Computed values

Calculations on Cu$_{3}$Ni$_{3}$Sn$_{2}$ (No. 69) with LDA (remark: doubtful: the cell and its end members may not have kept one structure) yield an alloy formation enthalpy from the Pm-3m parent compounds Ni$_{3}$Sn and Cu$_{3}$Sn of 6.995 meV atom⁻¹. With r2SCAN, we obtain for CuNi$_{2}$Sn (No. 123) (remark: doubtful: the cell and its end members may not have kept one structure) an alloy formation enthalpy from the Pm-3m parent compounds Ni$_{3}$Sn and Cu$_{3}$Sn of -11.07 meV atom⁻¹.